Computed values

Formula & Space group & Case & Theory & Calculated bandgap [eV] \\
\hline
AgCdPO4 & I-4 & on the lattice of NaCdPO4 & GW (G0W0 from r2SCAN) & 3.84 \\
CaSiP$_2$O$_8$ & C2/m & - & hybrid DFT (HSE06) & 7.49 \\